Computed values

[r²SCAN] substitutional niobium on an nickel site in a-Ni₅₅W₄₅, mean over sites (remark: this method missed its lab check; a learned potential made the glass; only 1 site gave a value; sites were chosen for an easy hop of the host's atom): Ea(vacancy hop) − Ea(Ni self-hop), from barrier difference minus vacancy binding = -0.94 eV